Simulation summary

Crystal  Space group  System  Method  Theoretical band gap [eV]  measured
tetragonal Sc2S2Se  I-4m2  under 6 GPa pressure  PBE0  1.79  -
rhombohedral MnSnCl6  R3  +3% biaxial strain parallel to (0001), zero out-of-plane strain  rev-vdW-DF2  1.12  -
RbF  Fm-3m  -  DFT (LDA)  5.67  band gap 10.4 eV
tetragonal Cs2CuSbF6  P4/mmm  -  PBE+U  0.33  -